Computed values

Compound; System; Functional; Remark; Result
bare Ru(0001) surface; "band of the bend of CH bonded to two C and two Ru (mixed with the bend of CH bonded to two C and Ru; skeletal bend at CH bonded to two C and two Ru; the lower in wavenumber of 2 such; one mode per cell) at the reacting site before the step C5H5* → C5H4* + H* (earlier: Cp is adsorbed alone), cell area 1.0 nm²"; PBEsol; not checked against measurements; integrated IR absorption intensity per cell, polarised along the surface normal 7.9 km/mol
Si(100)-(2×1), with one NH2 and one H on each dimer, and every NH2 on the same side of the row; band of the N-H stretch of NH bonded to Hf and Si (one mode per cell) at the reacting site after the step N-H* + Hf(NEtMe)4 → N-Hf(NEtMe)3* + HNEtMe, 1.2 nm² cell; r²SCAN+rVV10; "not checked against measurements; the product may have lower forms"; integrated IR absorption intensity per cell, polarised along the surface normal 0.0 km/mol
bare Cu(111) surface; "band of the bend of CH bonded to two C and Ru (mixed with the C-C stretch of CH bonded to two C and Ru; the 3rd highest in wavenumber of 6 such; 2 modes per cell) at the reacting site after the step RuCp2 → Ru(C5H5)* + C5H5*, cell area 0.9 nm²"; PBEsol; "not checked against measurements; the product may have lower forms"; integrated IR absorption intensity per cell, polarised along the surface normal 0.3 km/mol
hydroxylated monoclinic HfO₂(1̄11) with terminal and bridging OH densities of 2.3 and 2.3 nm⁻² respectively; "band of the bend of OH bonded to two Hf (the 3rd highest in wavenumber of 5 such; 2 modes per cell) at the reacting site before the step O-H* + RuCp2 → O-Ru(C5H5)* + CpH, cell area 1.3 nm²"; PBEsol; "not checked against measurements; rough, from few k-points"; total in-plane IR intensity per cell (both components added) 320 km/mol
clean 2×1-reconstructed Si₀.₇₅Ge₀.₂₅(001) surface; band of the Si-H stretch of SiH bonded to three Si (one mode per cell) at the reacting site after the step AsH3(g) → AsH2* + H* (at the two atoms of one dimer (bare Si and bare Si)), cell area 2.4 nm²; rev-vdW-DF2; "not checked against measurements; the product may have lower forms"; integrated IR absorption intensity per cell, polarised along the surface normal 12 km/mol
OH-terminated α-Al₂O₃(0001) with 15.3 bridging OH nm⁻²; "band of the bend of OH bonded to two Al (the 2nd highest in wavenumber of 3 such; 5 modes per cell) at the reacting site after the step O-H* + (O)2MoF4* → (O)3MoF3* + HF (earlier: MoF6 binds at O-H and loses F as HF, then the grafted group loses F as HF to another O-H), cell area 1.4 nm²"; rev-vdW-DF2; "not checked against measurements; the product may have lower forms"; integrated IR absorption intensity per cell, polarised along the surface normal 62 km/mol
clean germanium (100) surface with p(2×2) dimer buckling; band of the Ge-Cl stretch of Cl bonded to Ge (one mode per cell) at the reacting site after the step MoO2Cl2 → MoO2Cl* + Cl*, cell area 1.3 nm²; PBEsol; "not checked against measurements; the product may have lower forms; rough, from few k-points"; total in-plane IR intensity per cell (both components added) 16 km/mol
(2×2)-O/Ir(111), 0.25 ML in fcc hollow sites; "band of the bend of OH bonded to two Ir (the higher in wavenumber of 2 such; one mode per cell) at the reacting site after the step Ru(EtCp)2 → C14H17Ru* + H* (Ru(EtCp)2 dissociates at a C-H bond of an ethyl's CH3), cell area 1.0 nm²"; PBEsol; "not checked against measurements; the product may have lower forms"; integrated IR absorption intensity per cell, polarised along the surface normal 1.0 km/mol
bare GaAs(110); band of the Ga-Cl stretch of Cl bonded to Ga (one mode per cell) at the reacting site after the step MoO2Cl2 → MoO2Cl* + Cl*, 1.4 nm² cell; PBEsol; "not checked against measurements; the product may have lower forms; rough, from few k-points"; total in-plane IR intensity per cell (both components added) 49 km/mol
α-cristobalite SiO₂(101) with a single-silanol density of 4.9 nm⁻²; band of the Si-O stretch of O bonded to Mg and Si (one mode per cell) at the reacting site after the step O-SiMe3* + MgCp2 → O-Mg(C5H5)* + Si(C5H5)Me3 (earlier: SiMe3(NMe2) binds at O-H and loses NMe2 as HNMe2), cell area 1.6 nm²; rev-vdW-DF2; "not checked against measurements; the product may have lower forms"; integrated IR absorption intensity per cell, polarised along the surface normal 150 km/mol
amorphous InGaZnO4 with 6.9 OH per nm²; "band of the Si-H stretch of SiH2 bonded to two O (the higher in wavenumber of 2 such; one mode per cell) at the reacting site after the step O-H* + O-SiH3* → (O)2SiH2* + H2 (earlier: SiH3(NiPr2) binds at O-H and loses NiPr2 as HNiPr2), 1.2 nm² cell"; PBEsol; "not checked against measurements; one small patch, and a learned potential made the glass; the product may have lower forms"; integrated IR absorption intensity per cell, polarised along the surface normal 91 km/mol
β-Si₃N₄(0001) (NH₂: 6.0 nm⁻², NH: 6.0 nm⁻²); band of the C-H stretch of CH bonded to two C (5 modes per cell) at the reacting site after the step N-H* + SiPh(OMe)3 → N-SiPh(OMe)2* + MeOH, cell area 1.5 nm²; PBEsol; "not checked against measurements; the product may have lower forms"; integrated IR absorption intensity per cell, polarised along the surface normal 8.5 km/mol
ZrO₂(001) (monoclinic, hydroxylated, 7.5 bridging OH/nm²); band of the symmetric Zr-O stretch of OH bonded to Hf and two Zr (one mode per cell) at the reacting site after the step O-H* + HfCl4 → O-HfCl3* + HCl, cell area 1.1 nm²; PBEsol; "not checked against measurements; the product may have lower forms; less sure, as it couples to atoms that were held; rough, from few k-points"; total in-plane IR intensity per cell (both components added) 13 km/mol
bare Mo(110) surface; band of the symmetric Ru-C stretch of CH2 bonded to C and Ru (one mode per cell) at the reacting site after the step Ru(dmbd)(CO)3 → Ru(dmbd)(CO)2* + CO* (dmbd = 2,3-dimethylbutadiene), cell area 1.1 nm²; PBEsol; "not checked against measurements; the product may have lower forms"; integrated IR absorption intensity per cell, polarised along the surface normal 1.2 km/mol
Si0.5Ge0.5(100), with OH on each dimer's Si and H on its Ge, on alternate sides of the row; "band of the antisymmetric C-H stretch of CH3 bonded to N (the higher in wavenumber of 2 such; 3 modes per cell) at the reacting site after the step O-H* + Hf(NMe2)4 → O-Hf(NMe2)3* + HNMe2, 1.2 nm² cell"; rev-vdW-DF2; "not checked against measurements; one random arrangement of the alloy; the product may have lower forms"; integrated IR absorption intensity per cell, polarised along the surface normal 6.1 km/mol
OH/H-terminated AlN(101̄0) (one OH on each surface Al, one H on each surface N); "band of the antisymmetric C-H stretch of CH3 bonded to N (the higher in wavenumber of 2 such; 5 modes per cell) at the reacting site after the step O-H* + Hf(NMe2)4 → O-Hf(NMe2)3* + HNMe2, cell area 0.9 nm²"; PBEsol; "not checked against measurements; the product may have lower forms; rough, from few k-points"; total in-plane IR intensity per cell (both components added) 110 km/mol